Computed values

[PBEsol + Boltzmann transport] Si-terminated CaF2-type NiSi₂(111) with a single Ta atom adsorbed per surface supercell, cut with its top layer 0.78 Å above the next (Ni) layer, 151 Å² surface cell (remark: the same calculation in r2SCAN missed its lab check on pure metals): degree of diffuse electron scattering, 1 - p (0 when purely specular) = 0.648, thickness-normalised excess resistivity Δρ·d for one surface of a thick film = 18.36 μΩ cm nm, diffuse electron scattering cross section per defect = 22.7 Å², defect-induced increase in the resistivity-thickness product, scaled to a defect density of 1 nm⁻² = 6.43 μΩ cm nm